## PdNiCuSi [I-4m2]
r2SCAN results
formation energy per atom: -0.31 eV/atom

## Nb2Al [I4/mmm]
HSEsol+SOC results
wavenumber of the lowest-lying optical phonon at the Brillouin zone centre (negative if imaginary): 167.4 1/cm

## TiAu4 [I4/m]
r²SCAN+D3(BJ)-ATM results
volume per atom: 16.8 Å³ per atom

## OsInO4 [P2_1/c]
optPBE-vdW results
remark: doubtful
formation energy per atom: -1.35 eV/atom

## Mn2InGa [P4/mmm]
PBEsol+DMFT results
maximum PM-phase persistent d-shell moment: 2.783 Bohr magnetons
largest unscreened (instantaneous) d-shell local moment: 3.123 Bohr magnetons

## TiMoSi [P4/nmm]
PET-OMat-S (machine-learned potential) results
remark: without LO-TO splitting
highest Γ-point phonon frequency: 380 1/cm

## MgV2O6 [C2/m], -1.2% uniaxial strain along [100]
PBE0-1/3 results
remark: doubtful: a label or description may not fit the structure that was computed
calculated direct band gap: 5.908 eV

## InPO4 [I-4]
N12 results
remark: doubtful
harmonic mean of the directional hole effective masses: 5.912 mₑ

## Sr2Zn2OSe2F2 [I4/mmm], on the lattice of Ba2Zn2OSe2F2
r2SCAN results
wavenumber of the lowest-lying optical phonon at the Brillouin zone centre (negative if imaginary): -46.56 1/cm
average high-frequency dielectric constant: 4.663
zero-frequency electronic refractive index (directional average): 2.159
birefringence Δn (ne − no): -0.223

## LiCa2AgI6 [R3]
r2SCAN results
remark: without LO-TO splitting
highest Γ-point phonon frequency: 203 1/cm

## omega-phase Zr
HSE06 results
wavenumber of the lowest-lying optical phonon at the Brillouin zone centre (negative if imaginary): 108.8 1/cm

## BeTe [F-43m]
PET-OMat-S (machine-learned potential) results
formation energy per atom: -0.38 eV/atom